First-principles data

## In2CTe (R3m), (0001) plane strained biaxially by -1%
DFT (PBEsol) results
(0001) out-of-plane strain: 0.492 %

## 1T-SnSe2 (P-3m1), (0001) plane strained biaxially by -1.5%
PBE+D3(BJ) results
(0001) out-of-plane strain: 1.606 %